Computed values

Task: estimate the DFT-r2SCAN result for Hf3Ta2Ge3 in P63/mcm.
Answer: rigidity modulus 69.5 GPa, Young's modulus 183 GPa, Poisson's ratio ν 0.31, volumetric mass density 12.9 g/cm^3, bulk modulus B 163 GPa and universal anisotropic index 0.99